ωB97M-V//r²SCAN+rVV10 run on clean (10-10)-oriented GaN surface, reaction N2H4(g) → NH2* + NH2* (dissociative adsorption; NH2 goes to the Ga atom and NH2 to the N atom) at two top atoms that surface each other across a trough (bare Ga and bare N), 1.32 nm² cell (remark: not checked against measurements) finished: adsorption energy before reaction (negative if bound) = -2.11 eV, reaction energy (from the separated reactants to the product) = -1.65 eV
r²SCAN+rVV10 run on F-terminated Si(111) with one F per top-layer Si atom, etch step (*Si)2SiF2 + HF(g) → (*Si)SiF3 + *SiH (HF breaking the Si-Si back bond; once the site has reacted with 1 F2), 1.15 nm² cell (remark: not checked against measurements; an adsorbed atom starts beneath the surface) finished: adsorption energy before reaction (negative if bound) = -0.23 eV, reaction energy (from the separated reactants to the product, at the best site found) = -1.29 eV
ωB97M-V//r²SCAN+rVV10 run on a-SiO2, surface OH number density = 4.1 per nm², etch step (*O)3Si(OH) + HI(g) → (*O)3SiI + H2O(g) (HI replacing OH), at a site where one Si atom starts bonded to O at 1.59, O at 1.61, O at 1.64, O at 1.65 Å, 1.45 nm² cell (remark: not checked against measurements; one patch of a glass that a learned potential made; one site of one small amorphous model; the surface is metastable, as it has a lower form) finished: adsorption energy before reaction (negative if bound) = -0.28 eV, reaction energy (from the separated reactants to the separated products) = 0.71 eV, reaction energy (from the separated reactants to the adsorbed products, before desorption) = 0.11 eV, desorption energy of the gaseous product = 0.60 eV
rev-vdW-DF2//r²SCAN+rVV10 run on F-terminated Si0.5Ge0.5(100)-(2×1) surface with one F per dimer atom, etch step (*Ge)(*Si)SiF2 + F2(g) → (*Si)SiF3 + *GeF (F2 breaking the Si-Ge back bond; once the site has reacted with 1 F2), at a site where one Si atom starts bonded to F at 1.59, F at 1.59, Si at 2.34, Ge at 2.38 Å, 1.22 nm² cell (remark: not checked against measurements; one random arrangement of the alloy) finished: adsorption energy before reaction (negative if bound) = -0.09 eV, reaction energy (from the separated reactants to the product) = -6.62 eV, reaction energy (from the separated reactants to the product, at the best site found) = -6.75 eV
r²SCAN+rVV10 run on non-crystalline Ta2O5 with 4.7 surface OH per nm², reaction O-HfCl3* + H2O → O-HfCl2(OH)* + HCl (co-reactant's ligand exchange; following O-H* + HfCl4 → O-HfCl3* + HCl; the grafted Hf is bonded to two O and one OH of the surface), 1.27 nm² cell (remark: not checked against measurements; one patch of a glass that a learned potential made) finished: adsorption energy before reaction (negative if bound) = -0.95 eV, reaction energy (from the separated reactants to the separated products, at the best site found) = 0.11 eV
r²SCAN+rVV10 run on InF3 (01-12), ligand transfer F* + BCl3 → Cl* + BFCl2, which hands Cl to a top In atom (originally bonded to 6 F), 1.17 nm² cell (remark: not checked against measurements) finished: adsorption energy before reaction (negative if bound) = -1.15 eV, reaction energy (from the separated reactants to the separated products) = -0.92 eV, reaction energy (from the separated reactants to the adsorbed products, before desorption) = -1.25 eV, desorption energy of the gaseous product = 0.33 eV
rev-vdW-DF2//r²SCAN+rVV10 run on otherwise H-passivated Ge(001)-2×1 surface, reaction SiH2Cl2(g) → SiH2Cl* + Cl* (dissociative adsorption; SiH2Cl goes to the Ge atom and Cl to the Sn atom) at the two atoms of one dimer (bare Ge and bare Sn), 2.56 nm² cell (remark: not checked against measurements) finished: adsorption energy before reaction (negative if bound) = -0.39 eV, reaction energy (from the separated reactants to the product) = -1.08 eV
HSE06-D3(BJ)//r²SCAN+rVV10 run on bare α-Al2O3(0001), reaction SiMe2(NMe2)2 → SiMe2(NMe2)* + NMe2* (dissociative adsorption), 1.37 nm² cell (remark: not checked against measurements) finished: adsorption energy before reaction (negative if bound) = -2.74 eV, reaction energy (from the separated reactants to the product) = -2.81 eV, reaction energy (from the separated reactants to the product, at the best site found) = -3.28 eV